Calculated properties

formula; space group; system; method; computed electronic band gap [eV]
TaMoCo4Al2; P4/mmm; +1.5% biaxial strain in the (001) plane; PBEsol+DMFT; 0.00
Sb4As2SeS2; P-1, No. 2; P-1-ordered; hybrid DFT (HSE06); 0.00
MoFeCo4Al2; R-3m, No. 166; -; DFT (r2SCAN); 0.00
Pt5CuP; P4/mmm, No. 123; under biaxial strain of +1.5% in the (001) plane; DFT (PBEsol); 0.00